First-principles data

germanium vacancy close to the interface between SiO<sub>2</sub> and Si<sub>0.5</sub>Ge<sub>0.5</sub>(001) strained to the Si lattice constant, Si<sub>0.5</sub>Ge<sub>0.5</sub> side of interface 2, d = 3.3 Å, NN = 2 Ge + 2 Si
functional: hybrid DFT (HSE06)
remark: one site in one model; shallow levels aren't counted; a nearby site is lower; a lower state of another sort isn't counted
stable charge with the Fermi level at the VBM of Si0.5Ge0.5: 0.00 e
stable charge with the Fermi level at the CBM of Si0.5Ge0.5: -1 e

Si vacancy (V_Si) near the interface of a coherent Si<sub>0.5</sub>Ge<sub>0.5</sub> film on Si(001), depth in Si = 3.4 Å, relative to interface 1
functional: DFT (r2SCAN)
remark: one site in one model; shallow levels aren't counted; the defect moves or rebonds away from this site
stable charge with the Fermi level at the VBM of Si0.5Ge0.5: 0.00 e
stable charge with the Fermi level at the CBM of Si0.5Ge0.5: -2 e